Calculated properties

When MnRu2Zn (R-3m) is calculated with PBEsol+DMFT, the largest lasting moment of a d shell in the paramagnet is 2.853 μB and the largest instantaneous moment of a d shell is 3.185 μB.